Simulation summary

tetragonal zirconium tetrafluoride; DFT (r2SCAN); average Zr Bader charge: 2.94 e; average F Bader charge: -0.73 e
AgIr2O6 (P-31m); DFT (r2SCAN); average Ag Bader charge: 1.01 e; average Ir Bader charge: 2.07 e; average O Bader charge: -0.86 e